DFT results

formula  symmetry  functional  bulk modulus K [GPa]
Zn2CoSn  P63/mmc  PBEsol  114
rhombohedral ZnCd₃STe₃  R3m, #160  PBEsol  46
Al5AsSb4  R3m  PET-MAD-S 1.6 (machine-learned potential)  54
rhombohedral RuCu₅  R32, #155  PBEsol  190